Calculated properties

compound; symmetry; theory; result
TaNb2Sn; P42/mmc; PBEsol + SOC; "plasma frequency along the a axis 3.2 eV; Drude plasma energy ħω_p in the c direction 3.3 eV"
TaW3; Immm; DFT (r2SCAN); "ħΩ_p 6.6 eV; rms Fermi velocity √⟨v_F²⟩ 0.91 ×10⁶ m/s; N(E_F) for both spins 0.33 per eV per atom; electron-phonon coupling strength 0.16; transport e-ph coupling strength (λ_tr) 0.17; phonon energy at which the cumulative transport electron-phonon coupling reaches half its total 20 meV"
γ-molybdenum monocarbide; -; DFT (r2SCAN); "ħΩ_p 4.2 eV; rms Fermi velocity √⟨v_F²⟩ 0.60 ×10⁶ m/s; ħω_ln 46 meV; coupling-weighted RMS phonon energy 56 meV; product λ⟨ω²⟩ of electron-phonon coupling strength and mean-square phonon energy 580 meV²; phonon energy at which the cumulative electron-phonon coupling λ(ω) reaches half its total 54 meV"
Hf5Si3; P63/mcm, #193; DFT (r2SCAN); "plasma frequency along the a axis 2.6 eV; Drude plasma energy ħω_p in the c direction 3.7 eV"
La10Sn4O3; I4/mmm, #139; DFT (r2SCAN); "plasma frequency along the a axis 3.7 eV; Drude plasma energy ħω_p in the c direction 1.9 eV"
W2CoB2; Immm, #71; PBEsol + SOC; "ħΩ_p 4.1 eV; rms Fermi velocity √⟨v_F²⟩ 0.35 ×10⁶ m/s; N(E_F) for both spins 0.52 per eV per atom; electron-phonon coupling strength 0.31; transport e-ph coupling strength (λ_tr) 0.35; phonon energy at which the cumulative transport electron-phonon coupling reaches half its total 23 meV"
NiGa2; I4/mmm, #139; DFT (r2SCAN); "plasma frequency along the a axis 7.2 eV; Drude plasma energy ħω_p in the c direction 5.8 eV"
SrPtGe; P213, #198; PBEsol + SOC; "ħΩ_p 2.6 eV; rms Fermi velocity √⟨v_F²⟩ 0.56 ×10⁶ m/s; N(E_F) for both spins 0.19 per eV per atom; electron-phonon coupling strength 0.20; transport e-ph coupling strength (λ_tr) 0.19; phonon energy at which the cumulative transport electron-phonon coupling reaches half its total 11 meV"
Ti2GeSi3; Pmmn, #59; DFT (r2SCAN); "ħΩ_p 3.0 eV; rms Fermi velocity √⟨v_F²⟩ 0.47 ×10⁶ m/s; ħω_ln 30 meV; coupling-weighted RMS phonon energy 34 meV; product λ⟨ω²⟩ of electron-phonon coupling strength and mean-square phonon energy 200 meV²; phonon energy at which the cumulative electron-phonon coupling λ(ω) reaches half its total 35 meV"
TiP-type HfP; P63/mmc; PBEsol + SOC; "ħΩ_p 2.9 eV; rms Fermi velocity √⟨v_F²⟩ 0.50 ×10⁶ m/s; N(E_F) for both spins 0.23 per eV per atom; electron-phonon coupling strength 0.19; transport e-ph coupling strength (λ_tr) 0.21; phonon energy at which the cumulative transport electron-phonon coupling reaches half its total 15 meV"
ScCuGa2; Cmcm, #63; DFT (r2SCAN); "ħΩ_p 4.2 eV; rms Fermi velocity √⟨v_F²⟩ 0.53 ×10⁶ m/s; N(E_F) for both spins 0.37 per eV per atom; electron-phonon coupling strength 0.33; transport e-ph coupling strength (λ_tr) 0.35; phonon energy at which the cumulative transport electron-phonon coupling reaches half its total 16 meV"
NiAsSe; P213, #198; DFT (r2SCAN); "ħΩ_p 3.6 eV; rms Fermi velocity √⟨v_F²⟩ 0.40 ×10⁶ m/s; N(E_F) for both spins 0.52 per eV per atom; electron-phonon coupling strength 0.26; transport e-ph coupling strength (λ_tr) 0.26; phonon energy at which the cumulative transport electron-phonon coupling reaches half its total 19 meV"
Hf3Rh2In3; P-62m, #189; PBEsol + SOC; "ħΩ_p 3.5 eV; rms Fermi velocity √⟨v_F²⟩ 0.46 ×10⁶ m/s; N(E_F) for both spins 0.44 per eV per atom; electron-phonon coupling strength 0.34; transport e-ph coupling strength (λ_tr) 0.37; phonon energy at which the cumulative transport electron-phonon coupling reaches half its total 12 meV"
YPd5As; P4/mmm; DFT (r2SCAN); "ħΩ_p 3.2 eV; rms Fermi velocity √⟨v_F²⟩ 0.48 ×10⁶ m/s; N(E_F) for both spins 0.29 per eV per atom; electron-phonon coupling strength 0.21; transport e-ph coupling strength (λ_tr) 0.19; phonon energy at which the cumulative transport electron-phonon coupling reaches half its total 14 meV"
Ti2Rh; I4/mmm, #139; DFT (r2SCAN); "ħΩ_p 4.0 eV; rms Fermi velocity √⟨v_F²⟩ 0.49 ×10⁶ m/s; N(E_F) for both spins 0.40 per eV per atom; electron-phonon coupling strength 0.16; transport e-ph coupling strength (λ_tr) 0.15; phonon energy at which the cumulative transport electron-phonon coupling reaches half its total 27 meV"
LaCu2GaSi; P4/nmm, #129; DFT (r2SCAN); "ħΩ_p 5.1 eV; rms Fermi velocity √⟨v_F²⟩ 0.65 ×10⁶ m/s; N(E_F) for both spins 0.42 per eV per atom; electron-phonon coupling strength 0.41; transport e-ph coupling strength (λ_tr) 0.42; phonon energy at which the cumulative transport electron-phonon coupling reaches half its total 14 meV"
Zr2S; Pnnm; DFT (PBEsol); "ħΩ_p 1.9 eV; rms Fermi velocity √⟨v_F²⟩ 0.20 ×10⁶ m/s; N(E_F) for both spins 0.60 per eV per atom; electron-phonon coupling strength 0.39; transport e-ph coupling strength (λ_tr) 0.40; phonon energy at which the cumulative transport electron-phonon coupling reaches half its total 19 meV"
FeNiPt4; Cmmm, #65; DFT (PBEsol); "ω_p for majority-spin electrons 5.0 eV; Fermi-level DOS of majority-spin electrons 0.20 per eV per atom; majority-spin electron–phonon coupling constant λ 0.13; majority-spin transport electron-phonon coupling constant 0.12; Drude plasma energy ħω_p in the minority-spin channel 3.5 eV; minority-spin DOS at E_F 0.53 per eV per atom"
LuAu4; I4/m; PBEsol + SOC; "ħΩ_p 4.9 eV; rms Fermi velocity √⟨v_F²⟩ 0.78 ×10⁶ m/s; N(E_F) for both spins 0.27 per eV per atom; electron-phonon coupling strength 0.22; transport e-ph coupling strength (λ_tr) 0.22; phonon energy at which the cumulative transport electron-phonon coupling reaches half its total 9.1 meV"
Sr3Ir4Sn4; I-43m, #217; PBEsol + SOC; "ħΩ_p 2.0 eV; rms Fermi velocity √⟨v_F²⟩ 0.20 ×10⁶ m/s; N(E_F) for both spins 0.90 per eV per atom; electron-phonon coupling strength 0.64; transport e-ph coupling strength (λ_tr) 0.63; phonon energy at which the cumulative transport electron-phonon coupling reaches half its total 12 meV"
Li2IrIn; F-43m, #216; PBEsol + SOC; "ħΩ_p 5.7 eV; rms Fermi velocity √⟨v_F²⟩ 0.75 ×10⁶ m/s; N(E_F) for both spins 0.33 per eV per atom; electron-phonon coupling strength 0.27; transport e-ph coupling strength (λ_tr) 0.27; phonon energy at which the cumulative transport electron-phonon coupling reaches half its total 8.3 meV"
LaMgPd2P2; P-3m1; DFT (r2SCAN); "ħΩ_p 3.8 eV; rms Fermi velocity √⟨v_F²⟩ 0.52 ×10⁶ m/s; N(E_F) for both spins 0.39 per eV per atom; electron-phonon coupling strength 0.69; transport e-ph coupling strength (λ_tr) 0.67; phonon energy at which the cumulative transport electron-phonon coupling reaches half its total 7.8 meV"
V5B6; Cmmm; DFT (r2SCAN); "ħΩ_p 4.2 eV; rms Fermi velocity √⟨v_F²⟩ 0.42 ×10⁶ m/s; ħω_ln 43 meV; coupling-weighted RMS phonon energy 51 meV; product λ⟨ω²⟩ of electron-phonon coupling strength and mean-square phonon energy 630 meV²; phonon energy at which the cumulative electron-phonon coupling λ(ω) reaches half its total 39 meV"
LaSn; Cmcm; PBEsol + SOC; "ħΩ_p 2.9 eV; rms Fermi velocity √⟨v_F²⟩ 0.35 ×10⁶ m/s; N(E_F) for both spins 0.78 per eV per atom; electron-phonon coupling strength 0.30; transport e-ph coupling strength (λ_tr) 0.36; phonon energy at which the cumulative transport electron-phonon coupling reaches half its total 11 meV"
WMo; Cmmm, #65; PBEsol + SOC; "ħΩ_p 7.8 eV; rms Fermi velocity √⟨v_F²⟩ 0.85 ×10⁶ m/s; N(E_F) for both spins 0.49 per eV per atom; electron-phonon coupling strength 0.34; transport e-ph coupling strength (λ_tr) 0.32; phonon energy at which the cumulative transport electron-phonon coupling reaches half its total 22 meV"
D022 TaPd3; I4/mmm, #139; DFT (r2SCAN); "ħΩ_p 4.6 eV; rms Fermi velocity √⟨v_F²⟩ 0.61 ×10⁶ m/s; ħω_ln 15 meV; coupling-weighted RMS phonon energy 17 meV; product λ⟨ω²⟩ of electron-phonon coupling strength and mean-square phonon energy 51 meV²; phonon energy at which the cumulative electron-phonon coupling λ(ω) reaches half its total 16 meV"
SmPtAs; P63/mmc, #194; DFT (r2SCAN); "ħΩ_p 2.6 eV; rms Fermi velocity √⟨v_F²⟩ 0.45 ×10⁶ m/s; N(E_F) for both spins 0.27 per eV per atom; electron-phonon coupling strength 0.28; transport e-ph coupling strength (λ_tr) 0.32; phonon energy at which the cumulative transport electron-phonon coupling reaches half its total 11 meV"
TbAl2Si2; P-3m1, #164; DFT (r2SCAN); "ħΩ_p 4.7 eV; rms Fermi velocity √⟨v_F²⟩ 0.75 ×10⁶ m/s; N(E_F) for both spins 0.31 per eV per atom; electron-phonon coupling strength 0.29; transport e-ph coupling strength (λ_tr) 0.32; phonon energy at which the cumulative transport electron-phonon coupling reaches half its total 19 meV"
osmium diboride; P63/mmc, #194; DFT (r2SCAN); "plasma frequency along the a axis 3.1 eV; Drude plasma energy ħω_p in the c direction 4.9 eV"
HfZr2B6; P6/mmm; PBEsol + SOC; "plasma frequency along the a axis 4.5 eV; Drude plasma energy ħω_p in the c direction 4.3 eV"
BiIn3Te2; I4/mmm, #139; DFT (r2SCAN); "ħΩ_p 5.7 eV; rms Fermi velocity √⟨v_F²⟩ 1.05 ×10⁶ m/s; ħω_ln 8.0 meV; coupling-weighted RMS phonon energy 9.2 meV; product λ⟨ω²⟩ of electron-phonon coupling strength and mean-square phonon energy 52 meV²; phonon energy at which the cumulative electron-phonon coupling λ(ω) reaches half its total 9.2 meV"
breithauptite (nickel antimonide); P63/mmc, #194; PBEsol + SOC; "ħΩ_p 6.2 eV; rms Fermi velocity √⟨v_F²⟩ 0.72 ×10⁶ m/s; ħω_ln 15 meV; coupling-weighted RMS phonon energy 17 meV; product λ⟨ω²⟩ of electron-phonon coupling strength and mean-square phonon energy 84 meV²; phonon energy at which the cumulative electron-phonon coupling λ(ω) reaches half its total 15 meV"